Crystal; Space group; Method; Shear sound speed (polycrystalline) [km s⁻¹]; Debye temperature derived from elastic moduli [K]
SnPbAuI7; P1, triclinic; PBEsol; 1.142; 113.1
BeMn3Te4; Cm, monoclinic; PBEsol; 1.564; 174.9
Ag3Sb11; Cm, monoclinic; PBEsol; 1.371; 144.1
Li3AgSr4As4; I-42m, tetragonal; PBEsol; 2.580; 299.1
CdHg2Zn2S5; Imm2; PBEsol; 1.918; 227.2
Sr4S3O; C2/m, monoclinic; PBEsol; 2.539; 292.7
Mg2Sc6FeCo3; I4mm, tetragonal; PET-OMat-S (machine-learned potential); 3.004; 379.3
Ba3Cr2S6; I4/mmm, tetragonal; PBEsol; 2.514; 289.6
ScNbO4; P2_1/c, monoclinic; PBEsol; 4.492; 656.1
ordered Ba2.5Sr0.5Zn; I4/mmm, tetragonal; PET-MAD-S 1.6 (machine-learned potential); 1.308; 120.1
HfSn2GeO8; Cmmm; r2SCAN; 3.821; 562.2
Ba2Ga4TeSe7; Pm, monoclinic; PET-OMat-S (machine-learned potential); 1.666; 175.2